First-principles data

CeNi₂Cu₂Al (Cmmm) was studied in DFT-r2SCAN, where its density equals 7.66 g cm⁻³, its energy relative to the most stable decomposition products equals 22 meV atom⁻¹, its E_coh equals 4.46 eV per atom and its density of states at the Fermi energy equals 0.94 per eV per atom.
Within r2SCAN+rVV10, NaTlCl2 (Fd-3m) is found to have a density of 4.64 g cm⁻³, an energy relative to the most stable decomposition products of 40 meV atom⁻¹ and an E_coh of 3.17 eV per atom.
RbFeMo₂O₈ (P3̄m1) was studied in r2SCAN+U, where its density equals 3.63 g cm⁻³ and its energy relative to the most stable decomposition products equals -12 meV atom⁻¹.
Within DFT-r2SCAN, Tl2HgF6 (F-43m) is found to have a density of 6.89 g cm⁻³ and an E_coh of 2.92 eV per atom.
NaCrVF₆ (P4₂nm) was studied in DFT-PBE, where its density equals 3.50 g cm⁻³, its energy relative to the most stable decomposition products equals 53 meV atom⁻¹, its E_coh equals 4.60 eV per atom and its density of states at the Fermi energy equals 0.43 per eV per atom.
Sc2Mn3Fe (R-3m) was studied in DFT-r2SCAN, where its density equals 5.22 g cm⁻³, its energy relative to the most stable decomposition products equals 77 meV atom⁻¹, its E_coh equals 3.80 eV per atom and its density of states at the Fermi energy equals 0.84 per eV per atom.
NaMnSb (P4/nmm) was studied in r2SCAN+rVV10, where its density equals 4.56 g cm⁻³, its energy relative to the most stable decomposition products equals -134 meV atom⁻¹ and its E_coh equals 2.96 eV per atom. Measurements on it find a density of 4.39 g/cm³ (Cu2Sb type, measured density).
κ-carbide Co₃AlC (treated as non-magnetic) was studied in DFT-r2SCAN, where its density equals 7.16 g cm⁻³, its E_coh equals 5.14 eV per atom and its density of states at the Fermi energy equals 0.37 per eV per atom.
GaCrWO₆ (P4₂nm) was studied in r2SCAN+U, where its density equals 7.14 g cm⁻³ and its energy relative to the most stable decomposition products equals 17 meV atom⁻¹.
Within DFT-r2SCAN, Cs₂HfF₆ (P3̄m1) is found to have a density of 5.27 g cm⁻³, an energy relative to the most stable decomposition products of -43 meV atom⁻¹ and an E_coh of 5.16 eV per atom.
Within DFT-r2SCAN, AgFeO₃ (P4/mbm) is found to have a density of 6.84 g cm⁻³, an energy relative to the most stable decomposition products of 146 meV atom⁻¹, an E_coh of 4.00 eV per atom and a density of states at the Fermi energy of 0.26 per eV per atom.
Within DFT-r2SCAN, LaB₂N₃ (Cmc2₁) is found to have a density of 4.53 g cm⁻³, an energy relative to the most stable decomposition products of 71 meV atom⁻¹ and an E_coh of 6.54 eV per atom.
NaV2O5 (C2/m) was studied in DFT-r2SCAN, where its density equals 3.60 g cm⁻³, its energy relative to the most stable decomposition products equals 35 meV atom⁻¹ and its E_coh equals 5.61 eV per atom. In the lab, NaV2O5 (α', Pmn21) shows a density of 3.42 g/cm³ (directly measured density).
Within DFT-r2SCAN, Lu2MgCu2Zn (Cmcm) is found to have a density of 8.64 g cm⁻³, an energy relative to the most stable decomposition products of 97 meV atom⁻¹, an E_coh of 3.45 eV per atom and a density of states at the Fermi energy of 0.62 per eV per atom.
Within DFT-r2SCAN, BeFeN₂ (I4̄2d) is found to have a density of 4.36 g cm⁻³, an E_coh of 4.87 eV per atom and a density of states at the Fermi energy of 0.45 per eV per atom.
Within DFT-r2SCAN, CsCuSe (Cmcm) is found to have a density of 3.72 g cm⁻³.